Calculations on Rb2PBr5 in I4mm with PBEsol yield an electron effective mass of 0.59 m_e.

Calculations on yttrium bromide (YBr3) in R-3 with r2SCAN+D3(BJ)-ATM yield an electron effective mass of 1.67 m_e.

With r2SCAN+D3(BJ), we obtain for In4Se3S in Pm an electron effective mass of 0.13 m_e.

Calculations on Sr2Ca2Bi2S in I4/mmm with HSE12 yield an electron effective mass of 0.10 m_e.

Calculations on strontium metavanadate (SrV2O6) in C2/m with HSE06 (remark: doubtful) yield an electron effective mass of 1.90 m_e.

Calculations on Cs2MgBr2Cl2 in I4/mmm with PBEsol yield an electron effective mass of 0.38 m_e.

With rVV10, we obtain for an atomically thin sheet of Tl2O2ClBr in Pmm2 (number of layers: 2) an electron effective mass of 0.24 m_e.

Calculations on silver tetrachloroaurate (AgAuCl4) in C2/c with rVV10 yield an electron effective mass of 1.14 m_e.

With LDA, we obtain for YBiSb4O8BrCl in I4mm an electron effective mass of 0.24 m_e.

With SCAN, we obtain for BaAlGaB2O7 in R3 an electron effective mass of 0.55 m_e.

Calculations on a sheet of PbO in P63mc (1 layer) with HSE06 yield an electron effective mass of 0.55 m_e.

Calculations on SrPb2Te3 in C2/m with GLLB-SC (remark: doubtful) yield an electron effective mass of 0.18 m_e.

Calculations on Rh2BiPS2 in P21 with mBJ yield an electron effective mass of 0.42 m_e.

Calculations on Ba4Sr3CaTe8 in R-3m with TM yield an electron effective mass of 0.37 m_e.

With vdW-DF2, we obtain for Ra4TeSH4 in Cmmm an electron effective mass of 0.36 m_e.

Calculations on rubidium niobate (RbNbO3) in R3m with MVS yield an electron effective mass of 1.40 m_e.

Calculations on Ba4Zn4P2BiSbO2 in P1 with r2SCAN yield an electron effective mass of 0.27 m_e.

Calculations on Mg2Zn3SSe4 in Imm2 with PBEsol yield an electron effective mass of 0.14 m_e.

With LDA, we obtain for KClF2 in R-3m an electron effective mass of 1.10 m_e.

With r2SCAN, we obtain for SnHgS2 in P-3m1 an electron effective mass of 0.33 m_e.

Calculations on CaMgTe2O8 in P-3m1 with PBEsol yield an electron effective mass of 0.39 m_e.

Calculations on HfPt2S2Se4 in C2/m with MS-PBEl (remark: doubtful) yield an electron effective mass of 0.77 m_e.

Calculations on Bi8S9O3 in P1 with PBEsol yield an electron effective mass of 0.46 m_e.

Calculations on H6SeSBr2 in R3m with PBEsol+D3 (remark: doubtful: it relaxed to a cell whose proportions differ from the given one's by over 8%) yield an electron effective mass of 0.45 m_e.